DFT results

crystal, space group, system, theory, remark, effective E_f of the defect in stoichiometric material at low T [eV]
Al3Hf, I4/mmm, "Hf on Al's site, the 4d Al site, D022 structure", PBEsol + dilute-defect thermodynamics, not checked against measurements, 1.54
niobium disilicide, P6₂22, point defect Nbᵢ, RPBE + dilute-defect thermodynamics, not checked against measurements, 5.70